Simulation summary

SrMgAl3 in I-4m2 by r²SCAN → resistivity times mean free path, ρλ (along c) 44.58 10⁻¹⁶ Ω m²
Sc2O2S in P-3m1, no. 164 by HSE06 → calculated smallest direct gap 3.968 eV